tetragonal La3Sn4Bi intermetallic in I4/mcm, substitutional Mg impurity at the Sn site (Mg_Sn), 1 in every 16 substituted
functional: optPBE-vdW
remark: doubtful: it includes the strain energy of another functional's geometry
substitution energy: 0.28 eV

trigonal HfNb2C3 (hafnium niobium carbide) in P-3m1, substitutional W impurity at the Nb site (W_Nb), 1 in every 8 substituted
functional: DFT-LDA
substitution energy: 1.34 eV

triclinic Na2ZrGe2O7 in P-1, substitutional N impurity at the O site (N_O) (site 4 of 7), 1 in every 14 substituted
functional: HSE
substitution energy: 5.06 eV

monoclinic yttrium orthoniobate, substitutional Sr impurity at the Y site (Sr_Y), 1 in every 8 substituted
functional: MACE-MPA-0+D3(BJ) (machine-learned potential)
substitution energy: 2.92 eV

stannite copper cadmium tin sulphide in I-42m, substitutional Pd impurity at the Sn site (Pd_Sn), 1 in every 4 substituted
functional: rev-vdW-DF2
remark: doubtful: it includes the strain energy of another functional's geometry
substitution energy: 1.68 eV

orthorhombic La3Ru intermetallic in Pnma, substitutional Pt impurity at the Ru site (Pt_Ru), 1 in every 8 substituted
functional: MACE-MPA-0 (machine-learned potential)
substitution energy: -1.66 eV

ZnTa2N4 in I41/amd, Li substituting for Zn, 1 in 4
functional: GGA-PBEsol
substitution energy: 0.40 eV

α-PbO2-type germanium(IV) oxide in Pbcn, substitutional P impurity at the O site (P_O), 1 in every 16 substituted
functional: r²SCAN+D3(BJ)-ATM
substitution energy: 7.38 eV

YSc4AlN6 in Pm, Sn substituting for Sc (site 4 of 4), 1 in 16
functional: r²SCAN+rVV10
remark: doubtful: it includes the strain energy of another functional's geometry
substitution energy: 5.15 eV

tetragonal MgNiN (magnesium nickel nitride) in P42/mmc, substitutional Mn impurity at the Mg site (Mn_Mg), 1 in every 8 substituted
functional: DFT-LDA
remark: doubtful: it includes the strain energy of another functional's geometry
substitution energy: 1.30 eV

monoclinic CaAu8Al4 intermetallic in C2/m, substitutional Ge impurity at the Al site (Ge_Al), 1 in every 8 substituted
functional: PET-MAD-S 1.6 (machine-learned potential)
substitution energy: 1.37 eV

rhombohedral La3InO (lanthanum indium oxide) in R-3m, substitutional Si impurity at the In site (Si_In), 1 in every 7 substituted
functional: r²SCAN+SOC
remark: doubtful: it includes the strain energy of another functional's geometry
substitution energy: 0.60 eV